{"formula": "methylated amorphous SiO2 (a model of SiOCH), with 2.8 Si-CH3 and 1.4 OH per nm²", "case": "reaction butanal → C4H8O(CH3)* (in which the surface's Si-C bond parts, with what it took from the surface in brackets), 1.45 nm² cell, gas at 10 Pa", "xc": "transition-state theory on ωB97M-V//r2SCAN+rVV10", "remark": "r2SCAN+rVV10 missed its lab check on sticking probabilities; one patch of a glass that a learned potential made; the slab may have a lower form; with estimated vibrations", "log₁₀ of the net reaction rate per surface site (s⁻¹) at 150 °C, side reactions ignored": -25.5, "log₁₀ of the net reaction rate per surface site (s⁻¹) at 250 °C, side reactions ignored": -20.8, "log₁₀ of the net reaction rate per surface site (s⁻¹) at 350 °C, side reactions ignored": -17.6, "log₁₀ of the net reaction rate per surface site (s⁻¹) at 450 °C, side reactions ignored": -15.3}
{"formula": "amorphous InGaZnO₄", "case": "O atom (bonded to 2 In, 1 Ga and 1 Zn; 3.43 Å from the defect) at an O vacancy holding one H (charge -1; as H on metal; the missing O was bonded to 1 In, 1 Ga and 1 Zn; nearest metals Ga at 1.4 Å, In at 1.7 Å, Zn at 2.2 Å, Zn at 3.3 Å and In at 3.5 Å)", "xc": "DFT (r2SCAN)", "remark": "not checked against measurements; a learned potential made the glass; metals trap two of the electrons, and in HSE06 such forms are almost never as stable as charge +1; without the cell's charged background, about 0.2 eV higher per unit of positive charge; with the core hole its sign may differ", "initial-state O 1s core-level binding energy shift relative to the O average in the defect-free film [eV]": 0.21, "initial-state ΔBE(O 1s) vs. the same atom without the defect [eV]": -0.27}
{"formula": "surface reaction CCHC(C)CHO(ads) + O(ads) → CCHC(C)CO(ads) + OH(ads) on Ru(10-11)", "xc": "r2SCAN+rVV10//rev-vdW-DF2", "remark": "not checked against measurements", "reaction energy for separately adsorbed reactants and products [eV]": 0.65}
{"formula": "amorphous HfO2 with 6.7 OH per nm²", "case": "reaction O-H* + HfCl4 → O-HfCl3* + HCl at a full inhibitor layer of bis(dimethylamino)dimethylsilane (bound by SiMe2(NMe2)2 + H* → SiC4H12N* + C2H7N; 1.7 per nm²), 1.19 nm² cell", "xc": "ωB97M-V//r2SCAN+rVV10", "remark": "not checked against measurements; one patch of a glass that a learned potential made; other bonds change too", "ΔE, separated reactants → adsorbed products [eV]": -2.42, "reaction energy from the separated reactants to the separated products [eV]": -2.06}